According to B3LYP-D4/C-PCM with 12 explicit outer waters, aqueous [Co(C2H4NO2)(H2O)4]⁺ (octahedral, quartet, ligand bound by 1 amine N and 1 carboxyl O; ligand, in any protonation state: glycinate) has an average Co–O(carboxyl) bond length of 2.103 Å, an average bond distance between Co and the amine N of the ligand of 2.133 Å, a mean bond length ⟨Co–O_w⟩ of 2.167 Å, a H-bond count with outer waters (solute as donor) of 10 and a hydrogen-bond number N_HB (donor: outer waters, acceptor: solute) of 5.
According to r2SCAN+rVV10, a gain peak (mostly the antisymmetric deformation of CH3 bonded to Si) in the infrared difference spectrum (after less before, reacting groups only, field normal to the surface, 20 cm-1 line width) of the step O-H* + SiMe3(NMe2) → O-SiMe3* + HNMe2 on Si(100)-(2×1) with coadsorbed OH and H (one pair per dimer, all OH along one edge of the dimer row) (1.2 nm² cell) (remark: the product may have lower forms) has an ω_harm of 1448 cm^-1.
According to PBEsol ΔSCF on r2SCAN+rVV10 geometries, a surface Ru atom (bonded to 6 Al and 4 Ru, and to Mo of the adsorbate; 0.2 Å below the adsorbate-free surface's top heavy atom) beside reacted MoF6 (split into F5Mo (on Al and Ru) and F (on Al and Ru)) on pristine RuAl(110) (coverage 1.00 per nm²) (remark: its lab check passed, but had no case like this; its calibration, in a metal, may not carry over; other products may be lower) has a binding energy of the Ru 3d5/2 photoemission line (zero at the Fermi level, calibrated using one measured line) of 279.45 eV.
At the r2SCAN + one-dimensional multiphonon theory with HSE06 coupling level, Se on O's site in InGaZnO4 (P2/m) (with its cations ordered, on the O site with 2 Ga + 2 Zn neighbours at a mean 2.03 Å, net spin 0 μB at charge +2 and 1 μB at charge +1) (remark: one charge is never the lowest (negative U); one vibration describes it poorly; other routes probably dominate; such values missed their lab check badly, and real capture can be far faster) shows a direct nonradiative multiphonon electron capture cross section at T = 300 K, initial charge state +2 of 2.8e-16 cm².
According to RPBE, migration of the oxygen interstitial in Ni (nickel) (Fm-3m) (ferromagnetic, at the highest saddle for diffusion in three dimensions, O next to 4 Ni) has a shortest O-Ni interatomic distance of 1.80 Å, an O offset from the nearest ideal Ni position of 1.47 Å and a site-to-site distance d for the O jump of 1.09 Å.
At the transition-state theory on optB88-vdW//r2SCAN+rVV10 level, tetrakis(dimethylamido)hafnium adsorbed on a full inhibitor layer of 3-hexyne (bound by hexyne → C6H9* + ½ H2; 3.3 per nm²), less one molecule per cell, on bare (110) face of molybdenum (1.54 nm² cell, gas at 10 Pa) (remark: not checked against measurements; with estimated vibrations) shows a log10(θ) at adsorption-desorption equilibrium for the intact molecule, 250 °C, reactions ignored of -6.1.
At the rev-vdW-DF2 level, inward diffusion of B at the Ru/Si-terminated CsCl-type RuSi(110) surface (1.4 B atoms/nm², from its most stable site on the surface to that up to 2.15 Å deep) (remark: not checked against measurements) shows an overall ΔE‡ (no ZPE correction) of 0.18 eV, a ZPE correction to E_a of -0.03 eV and an attempt frequency ν_0 (T = 300 °C) of 7e+12 s⁻¹.
At the HSE06 ΔSCF on r2SCAN+rVV10 geometries level, a surface O atom (bonded to 2 H and 2 Al; donating an H bond to Cl, donating 2 H bonds to O; level with the adsorbate-free surface's top heavy atom) beside reacted HCl (split into Cl (with no bond to the surface) and H (on O)) on hydroxylated α-Al2O3(0001), with 15.3 bridging OH per nm² (coverage 0.73 per nm²) (remark: its lab check passed, but had no case like this; other products may be lower) shows an E_B(O 1s) (adsorbate-free surface E_vac = 0, calibrated to one experimental line) of 537.29 eV and an O 1s CLS relative to the substrate component of 3.13 eV.
At the transition-state theory on r2SCAN+rVV10 level, the reaction MoO2Cl2 → MoO2Cl* + Cl* at a full inhibitor layer of acetylacetone (enol) (bound by Hacac → C5H7O2* + ½ H2; 3.4 per nm²), less one molecule per cell, on bare TiN(100) (1.78 nm² cell, gas at 10 Pa) (remark: not checked against measurements; from a constrained structure, not a true saddle; its electronic state is in doubt; the rate leaves out the wait in a deeper state, so may be far too fast; the top may be a constrained point on the way into the layer; with estimated vibrations) shows a log10 of the backward rate constant (s⁻¹) at 400 °C of -7.1 and a lg of the reactive collision probability at the surface at 400 °C of 0.0.
According to B2GP-PLYP-D3(BJ)//ωB97X-D3(BJ), the dissociation of an isolated HCOF molecule into HCO and F⁻ upon capture of a free electron (remark: not checked against measurements) has a 0 K thermochemical threshold energy of 1.70 eV.
At the r2SCAN (VASP) level, In on Si's site at the quadruple Shockley stacking fault (4,4) on (0001) in SiC (carborundum) (P63mc) (4H polytype, Zhdanov numbers counted towards the Si face, charge -1) (remark: not checked against measurements; uncertain by about 0.01 eV from the potential step across the fault) shows a segregation energy (on the site nearest the fault plane, negative if bound, from the bulk's hexagonal site, from the side of the polar fault on which the guest's energy is lower) of 0.124 eV.
According to r²SCAN, a Ga atom (bonded to 4 O; 3.74 Å from the defect) at an O vacancy (charge 0; the missing O was bonded to 2 Ga and 1 Zn; nearest metals Zn at 1.6 Å, Ga at 1.6 Å, Ga at 2.7 Å, Zn at 3.7 Å and Ga at 3.7 Å) in amorphous Ga-Zn mixed oxide with a molar Ga-to-Zn ratio of 1:1 (remark: not checked against measurements; a learned potential made the glass; with the core hole its sign may differ) has an initial-state contribution to the Ga 1s binding energy shift from the average over Ga atoms in the defect-free film of 0.33 eV and an initial-state contribution to the Ga 1s binding energy shift, referenced to the same atom with no defect present of 0.06 eV.
According to transition-state theory on r2SCAN+rVV10, the reaction O-H* + Zr(NMe2)4 → O-Zr(NMe2)3* + HNMe2 (Zr(NMe2)4 = tetrakis(dimethylamido)zirconium) on hydroxylated m-ZrO2(-111) slab carrying 4.5 bridging OH per nm² (1.33 nm² cell, gas at 10 Pa) (remark: this method missed its lab check on sticking probabilities; a lower path may exist) has a log10 of the backward rate constant (s⁻¹) at 250 °C of 6.3 and a lg of the reactive collision probability at the surface at 250 °C of 0.0.
At the r²SCAN level, InP (indium(III) phosphide) (F-43m) (in compression along [100], other stresses relaxed) shows a (V − V_0)/V_0 at 12% strain in compression of -3.5 %, a (V − V_0)/V_0 at 14% strain in compression of -4.1 %, a (V − V_0)/V_0 at 16% strain in compression of -4.8 %, a (V − V_0)/V_0 at 18% strain in compression of -5.6 %, a (V − V_0)/V_0 at 20% strain in compression of -6.4 % and a (V − V_0)/V_0 at 22% strain in compression of -7.2 %.
According to RPBE//rev-vdW-DF2, layer of Ti adatoms on the (0001) surface of Ti5Si3 with mixed Si-Ti termination (1.44 nm² cell) (remark: not checked against measurements; its magnetic state may differ from rev-vdW-DF2's) has a ΔE_f per adsorbate at 0.7 nm^-2 vs. Ti(s), mean of -0.03 eV, a ΔE_f per adsorbate at 2.8 nm^-2 vs. Ti(s), mean of -0.05 eV, a ΔE_f per adsorbate at 4.2 nm^-2 vs. Ti(s), mean of -0.05 eV, a ΔE_f per adsorbate at 15.3 nm^-2 vs. Ti(s), mean of 0.07 eV and a ΔE_f per adsorbate at 16.0 nm^-2 vs. Ti(s), mean of 0.06 eV.
According to r2SCAN+rVV10, a free-standing (110) film of 10 cation layers cut from rock salt (Fm-3m) MgO (2×2 cell, with 1 × (3 O replaced by 2 N) on each face per 50 Å² cell) (remark: not checked against measurements) has a (d_1,2 − d_bulk)/d_bulk for cation planes numbered from the surface (mean over both sides of the slab) of -3.0 %, a (d_2,3 − d_bulk)/d_bulk for cation planes numbered from the surface (mean over both sides of the slab) of -2.4 %, a (d_3,4 − d_bulk)/d_bulk for cation planes numbered from the surface (mean over both sides of the slab) of 1.5 %, a (d_4,5 − d_bulk)/d_bulk for cation planes numbered from the surface (mean over both sides of the slab) of -0.7 % and a (d_5,6 − d_bulk)/d_bulk for cation planes numbered from the surface (mean over both sides of the slab) of 0.6 %.
According to ωB97M-V//r2SCAN+rVV10, tetrakis(tert-butoxo)hafnium adsorbed on a full inhibitor layer of trimethoxy(propyl)silane (bound by Si(nPr)(OMe)3 + H* → SiC5H13O2* + CH4O; 2.5 per nm²) on non-crystalline HfO2 with 6.7 surface OH groups per square nanometer (1.19 nm² cell) (remark: not checked against measurements; crowded by its periodic images; one patch of a glass that a learned potential made) has a molecular adsorption energy (negative if bound) of -1.05 eV.
According to r²SCAN, Co_Zn in wurtzite zinc(II) oxide (P63mc) (in its lowest form at each charge) (remark: not checked against measurements) has a principal value of the isotropic elastic dipole tensor, P, for q = 0 (positive = expansive) of 0.0 eV.
At the LAK with a full core hole on r2SCAN geometries level, an O atom (neighbours Ga at 1.86 Å (which has 5 O), Ga at 1.90 Å (5 O), Ga at 1.92 Å (5 O)) in Ga2O3 with an amorphous structure (defect-free, quenched sample 1, 1 eV broadening, energy scale calibrated to ZnO's measured peak) (remark: not checked against measurements; a learned potential made the glass) shows an O K-edge XAS peak cross-section (1st of 2 peaks) of 1.30 Mb and an O K-edge XAS peak cross-section (peak 2 of 2) of 0.83 Mb.
At the harmonic transition-state theory on RPBE//rev-vdW-DF2 level, the reaction SiHCH2CHCH2* → SiCH2CHCH2* + H* on Co/Si-terminated CoSi2(110) (remark: the saddle has no imaginary mode on a rigid slab) shows a log10 of the reverse rate coefficient in s⁻¹ per surface site at 300 °C, for unit coverages of the reacting species of 11.2.
At the rev-vdW-DF2 level, isolated Ag atom on defective free-standing ML 1H-TaS2 (one V_S, upper S sublayer) (at the transition state for passing through) shows a signed height from the midplane of the layer, positive above of -0.05 Å, an Ag Bader charge of 0.15 e, a Hirshfeld magnetic moment of Ag of 0.00 μ_B, a total magnetic moment of 0 μ_B, a nearest-neighbour Ag–S distance of 2.40 Å and a nearest-neighbour Ag–Ta distance of 2.86 Å.
According to r2SCAN-D4//ωB97X-D3(BJ), the gas-phase dissociative ionization e⁻ + SiH3(CH2SiMe3) → SiH3 + CH2SiMe3⁺ (rearranged) + 2 e⁻ (remark: not checked against measurements) has a 0 K thermochemical threshold energy of 10.00 eV.
According to RPBE on rescaled r2SCAN geometries, a free-standing 0.65 nm diameter [110] nanowire of TaP (tantalum monophosphide) (I41md) (10 atoms per repeat, as Ta5P5) (remark: this method missed its lab check on elements' work functions; partly reconstructed from the ideal cut) has a WF of 4.27 eV.
According to r2SCAN+rVV10//rev-vdW-DF2, HCO adsorbed on a (0001) ruthenium surface already carrying 1.3 ethylcyclopentadienyl ligands per square nanometer (1.59 nm² cell) (remark: the same calculation in rev-vdW-DF2 missed its lab check on clean surfaces; an adsorbed state may be short-lived) has a formation energy (gas-phase references: CH4, H2O, H2) of 1.13 eV.